Calculated properties

Within HSE06-D3(BJ)//r2SCAN+rVV10, tetrakis(dimethylamido)hafnium adsorbed on a full inhibitor layer of dichlorodimethylsilane (bound by SiMe2Cl2 + H* → SiC2H6Cl* + HCl; 3.3 per nm²), less one molecule per cell, on amorphous HfO2 surface bearing 6.7 OH groups per nm² (1.19 nm² cell) (remark: not checked against measurements; one patch of a glass that a learned potential made) is found to have an adsorption energy for molecular (undissociated) adsorption, negative if favorable of -0.87 eV.